## prereaction complex for gas-phase formation of MoO2(OOH)F and HF from MoO2F2 and H2O2 by protonolysis, in the singlet electronic state
r2SCAN-D4//ωB97X-D3(BJ) results
remark: not checked against measurements
298 K enthalpy referenced to the isolated reactants: -51.0 kJ/mol

## pre-reaction complex of the gas-phase protonolysis Zr(N(CH3)2)4 + HCOOH → Zr(N(CH3)2)3(HCOO) + HN(CH3)2, in the singlet electronic state
ωB97M-V//ωB97X-D3(BJ) results
remark: not checked against measurements
298 K enthalpy referenced to the isolated reactants: -46.1 kJ/mol

## intermediate along the gas-phase ligand metathesis HfF4 + Al(N(CH3)2)3 → Hf(N(CH3)2)F3 + Al(N(CH3)2)2F, singlet state, old and new bonds both present
ωB97M-V//ωB97X-D3(BJ) results
remark: not checked against measurements
298 K enthalpy referenced to the isolated reactants: -221.0 kJ/mol

## reactant complex of the gas-phase reaction Ti(N(CH3)2)4 + cyclo[NHSiH2NHSiH2] → Ti(NHSiH2NHSiH2N(CH3)2)(N(CH3)2)3, singlet; second reactant: a molecular model of a silazane ring of two Si; surface modeled: silicon nitride
ωB97M-V//ωB97X-D3(BJ) results
remark: not checked against measurements; a structure keeps a stray imaginary mode
298 K enthalpy referenced to the isolated reactants: -34.3 kJ/mol